compound, case, method, remark, result
interface model 3 of SiO2 on Si(001), "Si dangling bond (backed by three Si, a centre of the Pb family) near the interface, 0.9 Å into the Si from interface 1, total charge 0, reaction: Si-H + NH3 → Si-NH2 + H2", RPBE, one path at one site in one model; not checked against measurements, initial-state energy relative to the isolated neutral passivated site and gas-phase NH3 0.68 eV; ΔE_TS relative to a lone neutral passivated DB and NH3 gas 1.88 eV; ΔE of the final state (reference: passivated site alone at q = 0 and free NH3) 0.89 eV
Si_3≡C• defect near the interface of SiO2 on the polar faces of 4H-SiC, "0.8 Å into the 4H-SiC from interface 2, the C face, (000-1), of 4H-SiC against SiO2, total charge 0, reaction: C-H + NH3 → C-NH2 + H2", r²SCAN, one path at one site in one model; not checked against measurements, initial-state energy relative to the isolated neutral passivated site and gas-phase NH3 0.16 eV; ΔE_TS relative to a lone neutral passivated DB and NH3 gas 4.97 eV; ΔE of the final state (reference: passivated site alone at q = 0 and free NH3) 1.87 eV
dangling bond of O3≡Ge• type near the Ge(001)/GeO2 interface, "3.7 Å into the amorphous GeO2 from interface 2, total charge 0, reaction: Ge-H + NH3 → Ge-NH2 + H2", r²SCAN+rVV10, one path at one site in one model; the bonds that change differ from those named; not checked against measurements, initial-state energy relative to the isolated neutral passivated site and gas-phase NH3 -0.18 eV